NiSi (No. 62), Cu randomly substituted for Ni, 3.1 defects per 100 lattice sites, i.e. 6% of the Ni sublattice; DFT-PBEsol; smallest nearest-neighbour separation between copper atoms: 2.64 angstrom; closest Cu···Ni contact: 2.60 angstrom; closest Cu···Si contact: 2.30 angstrom; smallest nearest-neighbour separation between nickel atoms: 2.60 angstrom; closest Ni···Si contact: 2.23 angstrom; smallest nearest-neighbour separation between silicon atoms: 2.56 angstrom
CuAl2 (No. 140), Ni randomly substituted for Cu, 24.8 defects per 100 lattice sites, i.e. 74% of the Cu sublattice; DFT-PBEsol; smallest nearest-neighbour separation between copper atoms: 2.33 angstrom; closest Cu···Ni contact: 2.35 angstrom; closest Cu···Al contact: 2.49 angstrom; smallest nearest-neighbour separation between nickel atoms: 2.38 angstrom; closest Ni···Al contact: 2.43 angstrom; smallest nearest-neighbour separation between aluminum atoms: 2.70 angstrom